Calculated properties

Task: estimate the DD-PBE0 on HSE06 geometries result for a Sn–Pt defect pair (Sn_Si–Pt_Si) in c-elemental silicon (charge -1, spin 1/2, about C1 symmetry, nucleus: Si with 4 Si at 2.36 to 2.37 Å, 3.83 Å from the atom with the most spin, mean of 2 alike) (remark: sensitive to the k-mesh).
Answer: Voronoi spin population of the atom 0.034 electrons

Task: estimate the HSE06 result for a W–Al defect pair (W_Hf–Al_Hf) in monoclinic hafnium(IV) oxide (charge -1, spin 1, about C1 symmetry, nucleus: Al with 6 O at 1.85 to 2.12 Å, part of the defect, 3.35 Å from the atom with the most spin).
Answer: Voronoi spin population of the atom 0.008 electrons, s-projected spin magnetization within the atom's PAW sphere 0.004 electrons and PAW-sphere p spin population of the atom 0.002 electrons

Q: What does r2SCAN on HSE06 geometries give for interstitial H adjacent to a substitutional vanadium impurity at the Si site in 4H-carborundum (4H polytype, charge -2, spin 1, on the quasi-cubic site of Si, about Cs symmetry, nucleus: C with 3 Si at 1.82 to 1.84 Å and 1 V at 2.07 Å, 2.07 Å from the atom with the most spin)?
A: The Voronoi spin population of the atom is 0.000 electrons.